Simulation summary

Compound & Case & Method & Remark & Thermodynamically stable charge state with EF at the valence band maximum of amorphous InGaZnO4 [e] \\
\hline
vacant O site with 2 of the surrounding O atoms replaced by 2 N near the SiO2/InGaZnO4 interface (both amorphous, model 2) & distance from interface 1 into the amorphous InGaZnO4: 2.3 Å & HISS & one site in one model; shallow levels aren't counted; involves a charge at which two N have bonded as N2 or its anion; the defect moves or rebonds away from this site; includes a wider rearrangement of the stack; its depth differs with its charge & 6 \\